[r²SCAN+rVV10] K3Pu2Se6Zr [C2/m]: formation enthalpy = -1.75 eV per atom
[r2SCAN meta-GGA] AlAu3Ga4La2 [P-4m2]: average partial charge on lanthanum by Bader partitioning = 1.60 e, average partial charge on gold by Bader partitioning = -1.31 e, average partial charge on gallium by Bader partitioning = -0.06 e, average partial charge on aluminum by Bader partitioning = 0.97 e
[r2SCAN meta-GGA] Ca5Pd4 [C2/m]: avg. Bader vol. (Ca) = 15.5 Å^3, avg. Bader vol. (Pd) = 35.9 Å^3
[r2SCAN meta-GGA] Mg5MoO30Sr10W4 [P-1]: volume = 12.3 Å3/atom
[r2SCAN meta-GGA] In3O4F [Cc]: bulk modulus K = 140 GPa
[r2SCAN meta-GGA] GdHS [P63/mmc]: formation enthalpy = -1.74 eV per atom
[r²SCAN+rVV10] Au4Ba3Sb4 [C2/m] (remark: metallic, and in good metals electrons carry most of the heat): K/G = 2.17, longitudinal speed of sound = 3.23 km s⁻¹, v_t = 1.72 km s⁻¹, v_m = 1.93 km s⁻¹, Debye temperature = 187 K, κ_min = 0.39 W/mK
[r2SCAN meta-GGA] MgTi2NiIr2Al2 [P-4m2]: computed bandgap energy = 0.24 eV
[r²SCAN+rVV10] HgI2Mg [R-3m]: density-of-states mass of conduction electrons = 0.97 m_e, effective density of states at the conduction band edge at 300 K = 2.4e+19 cm⁻³, energy distance from the lowest conduction band to the next = 0.67 eV, hole effective mass m_h* = 1.4 m_e, hole density-of-states effective mass = 3.8 m_e, effective valence band density of states (300 K) = 1.9e+20 cm⁻³
[r2SCAN meta-GGA] Y3Mg2Zn2 [C2/m]: main component V_zz of the EFG tensor at Mg = -0.37 ×10²¹ V/m², Mg quadrupolar asymmetry parameter η_Q = 0.97, absolute value of eQV_zz/h at the magnesium nucleus = 1.76 MHz, highest-frequency Mg NQR line = 0.469 MHz, main component V_zz of the EFG tensor at Zn = -1.86 ×10²¹ V/m², Zn quadrupolar asymmetry parameter η_Q = 0.54
[r2SCAN meta-GGA] Pd6Cu5Al [Cmmm]: PDOS(E_F) of palladium 4d orbitals per eV per atom of Pd = 0.14, PDOS(E_F) of copper 3d orbitals per eV per atom of Cu = 0.14, PDOS(E_F) of aluminum 3p orbitals per eV per atom of Al = 0.27
[r2SCAN meta-GGA] PtSr2Zn6 [P-3m1]: width of the photon-energy range with hyperbolic dispersion = 0.00 eV, avg. Im ε_inter for λ from 800 to 2500 nm = 48
[r²SCAN+U+rVV10] Br3KTi [P1]: average partial charge on potassium by Bader partitioning = 0.87 e, average partial charge on titanium by Bader partitioning = 1.44 e, average partial charge on bromine by Bader partitioning = -0.77 e
[r2SCAN meta-GGA] Ga3Pd2 [P-3m1]: formation enthalpy = -0.54 eV per atom
[r2SCAN meta-GGA] C13H12ClN3O3S [P-1]: non-SOC r2SCAN band gap = 3.38 eV
[r2SCAN meta-GGA] CoPd7 [I4/mmm]: reflectance at 450 nm = 67 %, reflectance at 550 nm = 70 %, reflectance at 633 nm = 72 %, reflectance at 650 nm = 73 %